[DFT-LDA] CuAu-I-type NiMn, keeping the RuMn lattice: calculated energy band gap = 0.00 eV [experiment: unstrained NiMn (L1_0, P4/mmm): band gap 0 eV (a metal, no gap)]
[SG4] Ba₂InGaO₅ in Cm: calculated energy band gap = 1.93 eV
[hybrid DFT (HSE06)] antifluorite Rb₂O in Fm-3m, at 1 GPa: calculated energy band gap = 2.77 eV
[HSE03] Ti₂NbRuN₄ in P-6m2: calculated energy band gap = 0.00 eV
[rev-vdW-DF2] SbAsSe4 in P-1 (remark: doubtful: this method may have relaxed the cell to another structure than the given one): calculated energy band gap = 0.44 eV
[r2SCAN+rVV10] Ti₂NbMoS₈ in Pmm2, +1% uniaxial strain parallel to [100]: calculated energy band gap = 0.00 eV
[B3PW91] Sn₂GeSi₅ in Cmm2: calculated energy band gap = 1.13 eV
[DFT (PBEsol)] TiMnCrO6 in P312, +2.4% shear strain between [0001] and [1-100] (remark: not the ground state): calculated energy band gap = 0.00 eV
[DFT (PBEsol)] Fe₂Ni₃Cu in P4/mmm, under biaxial strain of +1.5% in the (110) plane: calculated energy band gap = 0.00 eV
[RS-DDH] C₁₃H₁₀N₄Te₅ in C2, under biaxial strain of +1.5% in the (010) plane: calculated energy band gap = 2.54 eV
[DFT (PBEsol)] Ba2CdPBi in Cmc21: calculated energy band gap = 0.32 eV
[DFT-LDA] LaFeGe₃ in I4mm: calculated energy band gap = 0.00 eV
[GW (G0W0@HSE06)] BaSn₂O₃ in C2/c, at 2 GPa: calculated energy band gap = 2.32 eV
[HSE12s] MnCo₃Pt₂Ni₂ in P-4m2: calculated energy band gap = 0.00 eV
[BEEF-vdW] In₅N₂P₂Sb in R3m, at 2 GPa: calculated energy band gap = 0.00 eV
[DFT (r2SCAN)] GaB₂N₂P in P3m1: calculated energy band gap = 0.61 eV
[HSE03] La₂Rh₄FeP₃ in P-4m2: calculated energy band gap = 0.00 eV
[HSE12s] PbTe in P63/mmc: calculated energy band gap = 0.37 eV [experiment: PbTe (phase not stated): band gap 0.31 eV (298 K, direct, at L point)]
[SCAN] GaSe₂ in P1, uniaxial strain ∥ [100]: +2.4%, transverse dimensions constant: calculated energy band gap = 0.89 eV
[v2-sregTM] TiMo₂Se₆ in P3m1: calculated energy band gap = 0.00 eV
[HISS] HfTe in P4/nmm, under biaxial strain of +1.2% in the (001) plane: calculated energy band gap = 0.00 eV
[hybrid DFT (HSE06)] Nb3WSi2C6 in P3m1, +3% shear strain between [11-20] and [0001]: calculated energy band gap = 0.00 eV
[LAK] Ta₄MoSi₃ in Cmmm, at 2 GPa: calculated energy band gap = 0.00 eV
[hybrid DFT (HSE06)] YLiO₂ in P6₃/mmc: calculated energy band gap = 4.90 eV